Calculated properties

Compound & Case & Theory & Remark & Mean strain-clamped static permittivity, electronic plus ionic & Strain-clamped static relative permittivity normal to the film, c axis at about 55° to the normal & Smallest eigenvalue of the static ε$_r$ tensor at zero strain change & Intermediate principal static dielectric constant at constant strain & Maximum principal value of the clamped static dielectric tensor (constant strain) \\
\hline
tetragonal (P42/nmc) Hf0.5Zr0.5O2 with N on 3.12% of the anion sites and compensating vacancies on 1.56% of the O sites & clamped to the polar phase's (111) plane at 0% biaxial strain, in its own lowest orientation, one quasi-random Hf16Zr16O61N2 cell & DFT-PBEsol & the same calculation in r2SCAN+rVV10 missed its lab check; linear only in small fields & 63.0 & 75.0 & 20.9 & 69.0 & 99.0 \\